Compound & Theory & Remark & Activation barrier from the adsorbed reactant [eV] \\
\hline
reaction Mo((CH3)3CN)(N(CH3)2)* → Mo((CH3)3CN)* + N(CH3)2* on Mo(110) & r²SCAN+rVV10//rev-vdW-DF2 & the same calculation in rev-vdW-DF2 missed its lab check & 0.73 \\